Computed values

Calculations on Ga on Zr's site next to Ta on Zr's site in monoclinic ZrO2 (P21/c) with r²SCAN yield a trap level Et − Ev (-/0) of 4.08 eV.
Calculations on a nitrogen-on-indium antisite (N_In) in tetragonal InGaN2 (I-42d, No. 122) with r²SCAN with HSE06 band edges yield a trap level Et − Ev (+/2+) of 0.53 eV and a trap depth Ec − Et (+/2+) of 0.96 eV.
With r²SCAN, we obtain for Ba2LaBiO6 (C2/m) a minimum bismuth–oxygen bond distance d_min of 2.11 Å, a minimum lanthanum–oxygen bond distance d_min of 2.36 Å and a minimum barium–oxygen bond distance d_min of 2.71 Å.
Calculations on a native fluorine interstitial (F_i) in β-yttrium trifluoride with r²SCAN with HSE06 band edges yield a ZPL of the conduction-band-to-defect transition (initial charge state 0) of 7.36 eV, an E_rel (e⁻ capture at q = 0) of 2.48 eV, a peak photon energy emitted if electron capture by the 0 charge state is radiative of 4.88 eV and an emission linewidth at room temperature for electron capture by the 0 charge state of 0.98 eV.
Calculations on a sulfur-on-selenium antisite (S_Se) in monoclinic Cu2B2SeS3 (C2, No. 5) (at the defect's most favorable μ limit) with r²SCAN with HSE06 band edges (remark: Its formation energy is below zero at every Fermi level, so either the crystal takes up this defect in bulk, or a competing phase that would limit it isn't listed) yield a formation energy with the Fermi level at midgap of -0.11 eV.
Calculations on boron substituting for carbon (B_C) in trigonal SiC (carborundum) (P3m1, No. 156) (1b site (1/3, 2/3, 0.35)) with r²SCAN with HSE06 band edges (remark: further charges may be stable) yield a trap level Et − Ev (-/0) of 0.95 eV and a trap depth Ec − Et (-/0) of 1.68 eV. In experiments on SiC (phase not stated), the defect level above the valence band is 350 meV, or 0.35 eV (for B, acceptor, activation energy at low doping) and the defect level above the valence band is 0.39 eV (for B, acceptor, thermal activation energy, Hall measurement).
With HSE06, we obtain for the monoclinic CaCr(PO4)2 (001) surface (C2/m, No. 12) (terminated by half a plane of Ca over O, from the bulk band edges) an electron affinity (EA) of 4.2 eV.
Calculations on the monoclinic Ba12FeSi3S20 (012) surface (Pm, No. 6) (terminated by Ba over Ba and S, from the bulk band edges) with r²SCAN+rVV10 yield an E_vac − E_VBM of 4.3 eV.
Calculations on a random solid solution of In6W0.75Te0.25O12 (R-3, No. 148) with HSE06 yield a calculated VBM–CBM gap of 3.4 eV.
Calculations on a sulfur-on-cadmium antisite (S_Cd) in orthorhombic Mg2CdS3 (Fdd2, No. 43) (at the defect's most favorable μ limit) with r²SCAN with HSE06 band edges yield an E_form at the VBM (q = +3) of 0.95 eV, an E_form at the VBM (q = +2) of 0.67 eV, an E_form at the VBM (q = +1) of 1.07 eV, an E_form at the VBM (q = 0) of 2.16 eV, an E_form at the VBM (q = -1) of 4.48 eV and an E_form at the VBM (q = -2) of 6.93 eV.
Calculations on beryllium substituting for boron (Be_B) in tetragonal Cu2AlBS4 (I-4, No. 82) with HSE06 yield a trap level Et − Ev (-/0) of 0.37 eV and a trap depth Ec − Et (-/0) of 2.64 eV.
With HSE06, we obtain for the silicon–vacancy complex (Si_Hf–Va_O) in zircon-type hafnium orthosilicate an association energy for EF at midgap (energy released on pairing) of 0.74 eV and an association energy for neutral defects (energy released on pairing) of 0.43 eV.
Calculations on beta-PaH3 (Pm-3n) with r²SCAN yield a dNN(H–H) of 2.07 Å and a minimum protactinium–hydrogen bond distance d_min of 2.28 Å.
With r²SCAN, we obtain for the (100) surface of SrPt2 (Fd-3m) (ending in half a plane of Pt over Sr) a Δz of surface Pt (positive away from the slab center) of -0.24 Å.
With HSE06, we obtain for magnesium substituting for indium (Mg_In) in trigonal In2TeO6 (indium tellurate) (P321, No. 150) (Wyckoff 3f, x = 0.71, y = 0, z = 0.5) (remark: further charges may be stable) a trap level Et − Ev (-/0) of 0.93 eV and a trap depth Ec − Et (-/0) of 2.16 eV.
Calculations on vanadium diffusion via vacancies in trigonal V2C (vanadium hemicarbide) (P-3m1, No. 164) (path: the easiest that leads in all three directions) with r²SCAN on a learned potential's paths yield an energy barrier for 3D migration of 4.18 eV.
With r²SCAN with HSE06 band edges, we obtain for magnesium substituting for indium (Mg_In) in tetragonal In2MoO6 (P42/mnm, No. 136) (remark: further charges may be stable) an unpaired electron count at charge 0 of 1 and an unpaired electron count at charge -1 of 0.00.
Calculations on a Schottky pair in rock salt potassium iodide with RPA+ on HSE06's orbitals yield a ΔEf in the infinite-separation limit with full formal charges of 2.15 eV.
With DD-RSH-CAM, we obtain for aluminum substituting for magnesium (Al_Mg) in monoclinic AgMg2InSe4 (Cm, No. 8) (Wyckoff position 2a (0.74, 0, 0.09)) a trap level Et − Ev (0/+) of 1.77 eV and a trap depth Ec − Et (0/+) of 0.03 eV.
Calculations on Sn on Zn's site in Zn2SnO4 (Cmmm) with r²SCAN with HSE06 band edges (remark: further charges may be stable) yield a trap level Et − Ev (+/2+) of 2.44 eV, a trap depth Ec − Et (+/2+) of 0.05 eV, a trap level Et − Ev (0/+) of 2.47 eV and a trap depth Ec − Et (0/+) of 0.01 eV.
Calculations on a native oxygen interstitial (O_i) in trigonal SnB2O3F2 (P31m, No. 157) with r²SCAN+rVV10 with HSE06 band edges (remark: further charges may be stable) yield a 0–0 transition energy for hole capture starting from charge state -1 of 3.01 eV, a Franck-Condon shift dFC for capture of a hole by a center of charge -1 of 1.91 eV, a mean phonon energy Eph for capture of a hole by the -1 charge state of 53 meV, a S (Huang–Rhys, lower bound) for h⁺ capture at q = -1 of 36.0, a classical hole capture barrier (q = -1) of 0.16 eV and a peak emission energy Eem for hole capture at charge -1 (if radiative) of 1.10 eV.
With r²SCAN, we obtain for the (110) surface plane of orthorhombic Sr2Ta2O7 (strontium pyrotantalate) (Cmcm, No. 63) (terminated by SrO over O, from the bulk band edges) an E_vac − E_VBM of 5.5 eV.
Calculations on nitrogen substituting for oxygen (N_O) in monoclinic Ge(TeO3)2 (P21/c, No. 14) (at (0.29, 0.15, 0.99) on a 4e lattice site) with r²SCAN with HSE06 band edges yield a trap level Et − Ev (-/0) of 2.11 eV and a trap depth Ec − Et (-/0) of 3.27 eV.
Calculations on nitrogen substituting for selenium (N_Se) in orthorhombic BaIn2Se4 (Fddd, No. 70) (Wyck. 32h, x/a = 0.0, y/b = 0.09, z/c = 0.25) with r²SCAN+rVV10 with HSE06 band edges yield a ZPL of the conduction-band-to-defect transition (initial charge state 0) of 1.81 eV, an E_rel (e⁻ capture at q = 0) of 0.71 eV, a mean phonon energy of the q → q − 1 electron-capture transition with q = 0 of 19 meV, a lower limit on the Huang–Rhys factor for electron capture by a center of charge 0 of 37.0, a classical barrier for electron capture by multiphonon emission at a center of charge 0 of 0.42 eV and a peak photon energy emitted if electron capture by the 0 charge state is radiative of 1.10 eV.